A (11-20) slab of InCdRbCl6 (space group P312) (6.7 Å thick) was studied in DFT (r2SCAN), where its ionization energy equals 7.82 eV.
BaSrZnP2 (space group Cmc21) was studied in hybrid DFT (HSE06), where its theoretical minimum direct energy gap equals 1.493 eV.